BaCu2GeSe4 (space group I222) (-0.75% biaxial strain in the (001) plane) was studied in GGA-PBEsol (remark: without LO-TO splitting), where its top zone-centre optical mode equals 281 cm-1.